First-principles data

[DFT (r2SCAN)] In2Ba3O6(0 0 1) surface (I4/mmm, no. 139), O-terminated, with Ba beneath: calculated band gap at the surface = 1.36 eV
[r²SCAN+U] CoBaO2(01-11) surface (P3121, no. 152), terminated by a half-occupied layer of O, with a half-occupied layer of Ba, a half-occupied layer of O and Co beneath: calculated band gap at the surface = 1.71 eV
[r²SCAN+U] MnZrB2O6(01-12) surface (R-3, no. 148), terminated by a half-occupied layer of O, with a half-occupied layer of B2O2, a half-occupied layer of O and MnZr beneath: calculated band gap at the surface = 3.69 eV
[r²SCAN+U] VTa2O6(1 0 0) surface (P42/mnm, no. 136), terminated by 2 O, with O beneath: calculated band gap at the surface = 0.64 eV
[DFT (r2SCAN)] Ba7Ir6O19 (C2/m), (001) surface, ending in Ba over O: calculated band gap at the surface = 0.00 eV
[r²SCAN+U] CrInBi2O6(1 0 -1) surface (P21/c, no. 14), O-terminated, with O beneath: calculated band gap at the surface = 1.22 eV
[r²SCAN+rVV10] ordered Cd0.5Zn0.5Se(1 1 0) surface (Pmn21, no. 31), CdZnSe2-terminated, with CdZnSe2 beneath: calculated band gap at the surface = 1.32 eV
[r²SCAN+rVV10] ErTlS2(0001) surface (R-3m, no. 166), terminated by a half-occupied layer of Tl, with S beneath (remark: 4f levels left out): calculated band gap at the surface = 1.59 eV
[DFT (r2SCAN)] ZrAlSbO6(1 0 0) surface (P42nm, no. 102), terminated by 3 O, with AlZrSb beneath: calculated band gap at the surface = 3.26 eV
[r²SCAN+rVV10] Sb2TeSe2 (R-3m), (01-18) surface, ending in Se over Sb: calculated band gap at the surface = 0.40 eV
[DFT (r2SCAN)] Al2ZnSe2S2(0 0 1) surface (C2, no. 5), terminated by a half-occupied layer of AlSe2, with ZnAlS2 beneath: calculated band gap at the surface = 2.71 eV
[DFT (r2SCAN)] Ti2Pd2InBi (I-42d), (101) surface, ending in half a plane of Pd over TiBi, Pd and TiIn: calculated band gap at the surface = 0.33 eV
[r²SCAN+U] ScFe2F9(01-11) surface (P-3m1, no. 164), terminated by a half-occupied layer of F, with Fe2ScF6 beneath: calculated band gap at the surface = 2.35 eV
[r²SCAN+rVV10] C5H6O6U(1 0 -1) surface (P21/c, no. 14), terminated by a half-occupied layer of O, with H (out of HCO2), O (out of UH2C3O2), a half-occupied layer of H, UH2C3O (out of UH2C3O2), CO, CO2 (out of HCO2), H, a half-occupied layer of O and H beneath: calculated band gap at the surface = 1.76 eV
[DFT (r2SCAN)] Al2MgCa2Si3O12(0 0 1) surface (P-1, no. 2), O-terminated, with O and O beneath: calculated band gap at the surface = 4.91 eV
[DFT (r2SCAN)] WCaO4(0 0 1) surface (P2/c, no. 13), O-terminated, with O beneath: calculated band gap at the surface = 3.72 eV
[DFT (r2SCAN)] Ti2KH2F11(1 1 0) surface (P-1, no. 2), terminated by F (out of 3 F), with H, F, 2 F (out of 3 F) and K beneath: calculated band gap at the surface = 5.06 eV
[r²SCAN+rVV10] Ag2GeTe2S(1 0 0) surface (Cmc21, no. 36), Te-terminated, with Ag beneath: calculated band gap at the surface = 0.24 eV
[r²SCAN+rVV10] Ga2Mn2S5(0001) surface (P-3m1, no. 164), S-terminated, with Ga beneath: calculated band gap at the surface = 0.79 eV
[DFT (r2SCAN)] MgB2C2(1 1 2) surface (Cmce, no. 64), terminated by a half-occupied layer of B4C2, with C beneath: calculated band gap at the surface = 0.71 eV
[DFT (r2SCAN)] half-Heusler SnNiTi(1 0 0) surface, terminated by a half-occupied layer of Ni, with TiSn beneath: calculated band gap at the surface = 0.00 eV
[DFT (r2SCAN)] La2MoO6 (I41/acd), (112) surface, ending in O over 2 La: calculated band gap at the surface = 3.05 eV
[DFT (r2SCAN)] ordered Hf0.5Zr0.5O2(1 0 -1) surface (P21, no. 4), terminated by 2 O, with O beneath: calculated band gap at the surface = 4.05 eV
[DFT (r2SCAN)] Mo3ZrRb2O12(1 1 0) surface (C2/c, no. 15), terminated by O (out of RbMoO), with 2 O, RbMo (out of RbMoO) and RbO beneath: calculated band gap at the surface = 3.90 eV
[DFT (r2SCAN)] BeO(10-11) surface (P63/m, no. 176), BeO-terminated, with BeO and BeO beneath: calculated band gap at the surface = 6.41 eV
[r²SCAN+U] FeTaO4 (P2/c), (010) surface, ending in 2 O over Fe: calculated band gap at the surface = 2.63 eV
[DFT (r2SCAN)] scheelite-type BiLiF4(1 0 1) surface, F-terminated, with Li beneath: calculated band gap at the surface = 4.97 eV
[DFT (r2SCAN)] Ga(SO4)F (C2/c), (10-1) surface, ending in O over GaSO2F: calculated band gap at the surface = 4.29 eV
[DFT (r2SCAN)] InLa3O6(0 1 0) surface (Cmc21, no. 36), terminated by 2 O, with O and 3 La beneath: calculated band gap at the surface = 2.59 eV
[r²SCAN+rVV10] AlNaTe2(1 0 0) surface (I4/mcm, no. 140), Te-terminated, with NaAl beneath: calculated band gap at the surface = 1.73 eV
[r²SCAN+rVV10] SnI2(2 0 1) surface (C2/m, no. 12), I-terminated, with I and Sn beneath: calculated band gap at the surface = 1.82 eV
[DFT (r2SCAN)] KCu2S2O10H2(0 0 1) surface (C2/m, no. 12), terminated by a half-occupied layer of KO2, with S beneath: calculated band gap at the surface = 0.55 eV